Computed values

| compound | case | theory | remark | ¹⁷O quadrupolar coupling constant C_Q [MHz] |
|---|---|---|---|---|
| InGaZnO4 in a low-density amorphous state at 4.75 g/cm³ | O atom (bonded to 3 Ga at 1.83 to 1.93 Å), quenched structure 3, no defects | HSE06 on r2SCAN geometries | such values missed their lab check; a learned potential made the glass | 5.07 |